DFT results

Within v2-sregTM, rhombohedral IrBaCl6 in R-3m is found to have a magnetization M of 0.12 μ_B/atom.

tetragonal CrTa3 in P4/mmm (using the Ta3W cell parameters) was studied in LDA (VWN), where its magnetization M equals 0.00 μ_B/atom.